Computed values

Formula & System & Method & Remark & Core-level C 1s binding-energy shift (relative to C bonded to H, C and N in gaseous imidazole, a mean over 2 such atoms) [eV] & Initial-state part of the C 1s shift (relative to C bonded to H, C and N in gaseous imidazole, a mean over 2 such atoms) [eV] & Final-state (screening) part of the C 1s shift (relative to C bonded to H, C and N in gaseous imidazole, a mean over 2 such atoms) [eV] \\
\hline
dried a-SiO2 with strained, exposed Si atoms and 1.4 free OH groups per nm² & C atom (bonded to H, C and N; one of 2 alike) of intact adsorbed imidazole, adsorbed at a surface density of 0.69 × 10¹⁴ per cm² & r²SCAN ΔSCF on r²SCAN+rVV10 geometries & not checked against measurements; one small patch, and a learned potential made the glass; the surface is metastable, as it has a lower form & 1.59 & 2.35 & -0.76 \\